{"formula": "a-Zn0.52Ge0.3W0.18O1.66", "xc": "r2SCAN+rVV10", "remark": "a learned potential made the glass", "density [g/cm³]": 5.508, "Young's modulus [GPa]": 68.1, "mean coordination of the cations": 4.55, "mean bond length [Å]": 1.902, "formation energy [eV/atom]": -1.83}
{"formula": "B27Mo15W58 amorphous alloy", "xc": "r2SCAN", "remark": "a learned potential made the glass", "density [g/cm³]": 15.29, "mean coordination": 12.1, "mean bond length [Å]": 2.690, "formation energy [eV/atom]": 0.106}
{"formula": "amorphous As30Ge20Te50", "xc": "r2SCAN+rVV10", "remark": "a learned potential made the glass", "density [g/cm³]": 5.283, "Young's modulus [GPa]": 23.1, "mean coordination": 2.73, "mean bond length [Å]": 2.609, "formation energy [eV/atom]": 0.0764}
{"formula": "a-Ge22Si19Te59", "xc": "a learned potential", "density [g/cm³]": 4.671, "number density [atoms/nm³]": 29.12, "mean coordination": 2.846}